Calculations on a Zn atom (bonded to 4 O; 3.53 Å from the defect) at an O vacancy holding one H (charge -1; as H on metal; the missing O was bonded to 1 In, 1 Ga and 2 Zn; nearest metals In at 2.0 Å, Zn at 2.0 Å, Zn at 2.1 Å, Ga at 2.2 Å and Zn at 3.4 Å) in amorphous multicomponent oxide with In, Ga and Zn cations in a mole ratio of 1:1:2 with HSE06 on r2SCAN geometries (remark: such values missed their lab check; a learned potential made the glass; metals trap two of the electrons, and in HSE06 such forms are almost never as stable as charge +1; the sign means little, as η is near 1) yield a zinc-67 quadrupolar coupling C_Q of -12.4 MHz. With LAK on r2SCAN geometries, we obtain for a Zn atom (bonded to 4 O; to 5 O without the defect; 2.95 Å from the defect) at interstitial H (charge -1; as H on metal; nearest metals Zn at 1.7 Å, In at 1.9 Å, In at 2.8 Å, Zn at 2.8 Å and Zn at 2.9 Å) in a-In-Zn-O (cation ratio In:Zn = 1:5) (remark: such values missed their lab check; a learned potential made the glass; usually not the lowest form at this charge) a zinc-67 quadrupolar coupling C_Q of 19.0 MHz. With HSE06 on r2SCAN geometries, we obtain for a Zn atom (bonded to 4 O; 2.45 Å from the defect) at an O vacancy with one H 3.9 Å away (charge -1; as H on metal; the missing O was bonded to 1 In and 3 Zn; the metals nearest to the vacant site are Zn at 1.5 Å, Zn at 1.7 Å, Zn at 1.8 Å, Zn at 2.6 Å and Zn at 2.9 Å) in amorphous In-Zn oxide (In:Zn = 1:3) (remark: such values missed their lab check; a learned potential made the glass; metals trap two of the electrons, and in HSE06 such forms are almost never as stable as charge +1) a zinc-67 quadrupolar coupling C_Q of 10.6 MHz. With r2SCAN, we obtain for a Zn atom (bonded to 5 O; 2.95 Å from the defect) at interstitial H (charge -1; as H on metal; nearest metals Zn at 1.7 Å, Zn at 1.7 Å, Zn at 2.6 Å, Zn at 2.7 Å and Zn at 2.9 Å) in a-In-Zn-O (cation ratio In:Zn = 1:2) (remark: such values missed their lab check; a learned potential made the glass; usually not the lowest form at this charge; includes a lasting rearrangement of the glass; the sign means little, as η is near 1) a zinc-67 quadrupolar coupling C_Q of -18.3 MHz and an EFG asymmetry parameter η of 0.96. With r2SCAN, we obtain for a Zn atom (bonded to 4 O at 1.92 to 2.11 Å) in amorphous In-Ga-Zn oxide (In:Ga:Zn = 1:3:2) (defect-free, quenched sample 6) (remark: such values missed their lab check; a learned potential made the glass) a zinc-67 quadrupolar coupling C_Q of 19.4 MHz and an EFG asymmetry parameter η of 0.47. Calculations on a Zn atom (bonded to 4 O; 2.58 Å from the defect) at interstitial H (charge -1; as H on metal; nearest metals Zn at 1.7 Å, Zn at 1.8 Å, Zn at 1.9 Å, Zn at 2.6 Å and Zn at 3.3 Å) in a-Ga-Zn-O (cation ratio Ga:Zn = 1:2) with LAK on r2SCAN geometries (remark: such values missed their lab check; a learned potential made the glass; usually not the lowest form at this charge; the sign means little, as η is near 1) yield a zinc-67 quadrupolar coupling C_Q of -17.7 MHz. Calculations on a Zn atom (bonded to 5 O at 2.00 to 2.37 Å) in amorphous multicomponent oxide with In, Ga and Zn cations in a mole ratio of 2:1:3 (defect-free, quenched sample 7) with r2SCAN (remark: such values missed their lab check; a learned potential made the glass) yield a zinc-67 quadrupolar coupling C_Q of -16.1 MHz and an EFG asymmetry parameter η of 0.46. Calculations on a Zn atom (bonded to 6 O; 3.93 Å from the defect) at an O vacancy holding one H (charge -1; as H on metal; the missing O was bonded to 3 In and 1 Zn; nearest metals In at 1.8 Å, In at 2.1 Å, Zn at 2.2 Å, In at 2.3 Å and Ga at 3.2 Å) in amorphous In-Ga-Zn oxide (In:Ga:Zn = 2:1:1) with LAK on r2SCAN geometries (remark: such values missed their lab check; a learned potential made the glass; it may ionize in a larger cell; metals trap two of the electrons, and in HSE06 such forms are almost never as stable as charge +1; the sign means little, as η is near 1) yield a zinc-67 quadrupolar coupling C_Q of -13.5 MHz. Calculations on a Zn atom (bonded to 4 O at 1.89 to 2.03 Å) in amorphous multicomponent oxide with In, Ga and Zn cations in a mole ratio of 1:1:4 (defect-free, quenched sample 6) with HSE06 on r2SCAN geometries (remark: such values missed their lab check; a learned potential made the glass) yield a zinc-67 quadrupolar coupling C_Q of -19.6 MHz. Calculations on a Zn atom (bonded to 3 O and 1 H; to 4 O without the defect; 1.72 Å from the defect) at interstitial H (charge -1; as H on metal; nearest metals Zn at 1.6 Å, Zn at 1.7 Å, Zn at 3.1 Å, Zn at 3.5 Å and Ga at 3.5 Å) in a-Ga-Zn-O (cation ratio Ga:Zn = 1:5) with LAK on r2SCAN geometries (remark: such values missed their lab check; a learned potential made the glass; usually not the lowest form at this charge; includes a lasting rearrangement of the glass) yield a zinc-67 quadrupolar coupling C_Q of 25.7 MHz. With LAK on r2SCAN geometries, we obtain for a Zn atom (bonded to 5 O; to 4 O without the defect; 3.17 Å from the defect) at an O vacancy holding one H (charge -1; as H on metal; the missing O was bonded to 2 Ga and 1 Zn; nearest metals Ga at 1.4 Å, Zn at 1.9 Å, Ga at 2.3 Å, Ga at 3.0 Å and Zn at 3.4 Å) in InGaZnO<sub>4</sub> in the amorphous phase (remark: such values missed their lab check; a learned potential made the glass; it may ionize in a larger cell; metals trap two of the electrons, and in HSE06 such forms are almost never as stable as charge +1) a zinc-67 quadrupolar coupling C_Q of 20.7 MHz. With HSE06 on r2SCAN geometries, we obtain for a Zn atom (bonded to 4 O; 2.68 Å from the defect) at interstitial H (charge -1; as a hydroxyl; nearest metals Zn at 2.2 Å, In at 2.3 Å, In at 2.4 Å, In at 2.6 Å and Zn at 2.7 Å) in a-In-Zn-O (cation ratio In:Zn = 2:1) (remark: such values missed their lab check; a learned potential made the glass; it may ionize in a larger cell; metals trap two of the electrons, and in HSE06 such forms are almost never as stable as charge +1; includes a lasting rearrangement of the glass) a zinc-67 quadrupolar coupling C_Q of -27.5 MHz.